First-principles data

The point defect Nᵢ in monoclinic ordered Hf₀.₅Zr₀.₅O₂ [Pc] (polar orthorhombic phase, Hf and Zr in alternate (001) planes, charge -2, spin 1/2, about C1 symmetry, nucleus: Hf with 7 O at 2.06 to 2.35 Å and 1 N at 2.46 Å, 2.46 Å from the atom with the most spin) was studied in PBEsol on HSE06 geometries (remark: this charge is never the stable one; the isotropic part lacks core polarization), where its ¹⁷⁷Hf Fermi contact hyperfine interaction equals 30.2 MHz and its ¹⁷⁷Hf dipolar HFC A_dip (A∥ = A_iso + 2A_dip) equals 4.64 MHz.
Within HSE06, the point defect Feᵢ in monoclinic hafnium(IV) oxide (charge 0, spin 1, about C1 symmetry, nucleus: Hf with 7 O at 2.10 to 2.24 Å and 1 Fe at 2.73 Å, 2.73 Å from the atom with the most spin) (remark: hardly checked against measurements for such a metal; the orbital term is left out, and may be large; the isotropic part lacks core polarization) is found to have a ¹⁷⁷Hf Fermi contact hyperfine interaction of -1.75 MHz and a ¹⁷⁷Hf dipolar HFC A_dip (A∥ = A_iso + 2A_dip) of -2.54 MHz.
Within PBEsol on HSE06 geometries, a vacancy of Hf in HfSiO4 [I41/amd] (charge -3, spin 1/2, about Cs symmetry, nucleus: Hf with 8 O at 2.08 to 2.30 Å, 4.23 Å from the atom with the most spin) (remark: this charge is never the stable one; the isotropic part lacks core polarization) is found to have a ¹⁷⁷Hf Fermi contact hyperfine interaction of -1.37 MHz and a ¹⁷⁷Hf dipolar HFC A_dip (A∥ = A_iso + 2A_dip) of 0.14 MHz.